Calculated properties

Within HSE06 hybrid DFT, Cu2ZnGeS2Te2 (C2) is found to have an a-axis length of 12.62 Å, a b-axis length of 5.671 Å, a lattice constant c of 5.666 Å, a density of 5.310 g/cm³, an average nearest-neighbor distance ⟨dNN⟩ of 2.379 Å and a conventional unit-cell parameter β of 115.6 °.
ordered Hf0.4Ti0.6N (I4/mmm) was studied in r2SCAN meta-GGA, where its a-axis length equals 3.093 Å, its lattice constant c equals 21.83 Å, its density equals 9.075 g/cm³ and its average nearest-neighbor distance ⟨dNN⟩ equals 2.115 Å.
Pb3MgSe4 (R-3m) (+0.75% uniaxial strain along [1-100]) was studied in r2SCAN meta-GGA, where its a-axis length equals 4.253 Å, its lattice constant c equals 42.00 Å, its density equals 7.319 g/cm³, its average nearest-neighbor distance ⟨dNN⟩ equals 2.971 Å, its min. Pb–1NN distance equals 3.056 Å and its maximum distance from Pb to its first-shell neighbors equals 3.098 Å.
Within r2SCAN meta-GGA, TiTaCo2Al4 (Pmm2) is found to have an a-axis length of 2.887 Å, a b-axis length of 4.320 Å, a lattice constant c of 8.969 Å, a density of 6.748 g/cm³, an average nearest-neighbor distance ⟨dNN⟩ of 2.502 Å and a min. Al–1NN distance of 2.417 Å.
Within r2SCAN meta-GGA, Mo5Ge3 (I4/mcm) (uniaxially strained by -1.5% along [110]) is found to have an a-axis length of 9.798 Å, a lattice constant c of 4.978 Å, a density of 9.698 g/cm³, an average nearest-neighbor distance ⟨dNN⟩ of 2.548 Å, a min. Ge–1NN distance of 2.489 Å and a maximum distance from Ge to its first-shell neighbors of 2.833 Å. As measured, unstrained Mo5Ge3 (W5Si3 type, I4/mcm) has a = 9.837, c = 4.973 Å.
Within r2SCAN meta-GGA, Ag6ZnGa (P-6m2) is found to have an a-axis length of 5.737 Å, a lattice constant c of 4.686 Å, a density of 9.728 g/cm³, an average nearest-neighbor distance ⟨dNN⟩ of 2.845 Å, a min. Zn–1NN distance of 2.858 Å and a maximum distance from Zn to its first-shell neighbors of 2.868 Å.
Within rVV10, C4H12P10S8 (P-1) (1 GPa) is found to have an a-axis length of 5.898 Å, a b-axis length of 8.445 Å, a lattice constant c of 11.31 Å, a density of 1.969 g/cm³, an average nearest-neighbor distance ⟨dNN⟩ of 1.625 Å and a min. P–1NN distance of 1.410 Å.
Fe3B (I-42m) (ε_biax = +1.5% in the (001) plane) was studied in DFT (PBEsol), where its a-axis length equals 8.556 Å, its lattice constant c equals 4.105 Å, its density equals 7.885 g/cm³, its average nearest-neighbor distance ⟨dNN⟩ equals 2.125 Å, its min. B–1NN distance equals 2.112 Å and its maximum distance from B to its first-shell neighbors equals 2.156 Å. As measured, unstrained Fe3B (phase not stated) has a density of 7.383 g/cm³ (X-ray).
Fe5Sn2Si (Cmmm) (uniaxially strained by +3% along [010]) was studied in DFT (PBEsol) (remark: not the ground state), where its a-axis length equals 5.700 Å, its b-axis length equals 12.41 Å, its lattice constant c equals 5.702 Å, its density equals 8.973 g/cm³, its average nearest-neighbor distance ⟨dNN⟩ equals 2.473 Å and its min. Sn–1NN distance equals 2.656 Å.
Within HSE06 hybrid DFT, ZnSe (P42/mnm) is found to have an a-axis length of 6.940 Å, a lattice constant c of 4.049 Å, a density of 4.917 g/cm³, an average nearest-neighbor distance ⟨dNN⟩ of 2.445 Å, a min. Zn–1NN distance of 2.445 Å and a maximum distance from Zn to its first-shell neighbors of 2.502 Å. When ZnSe (cubic, F-43m) is measured, the density is 5.3 g/cm³.
La2Ir3CuGa4 (P-4m2) (+2% biaxial strain in the (110) plane) was studied in r2SCAN meta-GGA, where its a-axis length equals 4.222 Å, its lattice constant c equals 10.67 Å, its density equals 10.46 g/cm³, its average nearest-neighbor distance ⟨dNN⟩ equals 2.648 Å, its min. La–1NN distance equals 3.148 Å and its maximum distance from La to its first-shell neighbors equals 3.418 Å.
Y3TiN (Pm-3m) was studied in r2SCAN meta-GGA, where its a-axis length equals 4.820 Å, its density equals 4.871 g/cm³ and its average nearest-neighbor distance ⟨dNN⟩ equals 2.610 Å.
Within r2SCAN meta-GGA, Pd2NiSi4 (C2/m) (uniaxially strained by -0.8% along [100]) is found to have an a-axis length of 6.378 Å, a b-axis length of 3.731 Å, a lattice constant c of 8.949 Å, a density of 6.169 g/cm³, an average nearest-neighbor distance ⟨dNN⟩ of 2.392 Å and a min. Si–1NN distance of 2.325 Å.
MgCdScN (P2/m) was studied in r2SCAN meta-GGA, where its a-axis length equals 5.768 Å, its b-axis length equals 3.281 Å, its lattice constant c equals 7.851 Å, its density equals 4.499 g/cm³ and its average nearest-neighbor distance ⟨dNN⟩ equals 2.395 Å.
Within r2SCAN meta-GGA, rutile VO2 (P42/mnm) (-1.5% uniaxial strain along [110]) is found to have an a-axis length of 4.510 Å, a lattice constant c of 2.851 Å, a density of 4.751 g/cm³, an average nearest-neighbor distance ⟨dNN⟩ of 1.907 Å, a min. O–1NN distance of 1.900 Å and a maximum distance from O to its first-shell neighbors of 1.928 Å. Measurements on unstrained VO2 (rutile, P42/mnm) find a = 4.54 Å (X-ray diffraction). Measurements on unstrained VO2 (tetragonal, P42/mnm) find a density of 4.65 g/cm³ (theoretical density).
Sc5Sb (Cmmm) (1 GPa) was studied in r2SCAN meta-GGA, where its a-axis length equals 4.432 Å, its b-axis length equals 14.04 Å, its lattice constant c equals 4.466 Å, its density equals 4.141 g/cm³, its average nearest-neighbor distance ⟨dNN⟩ equals 3.137 Å and its min. Sb–1NN distance equals 3.146 Å.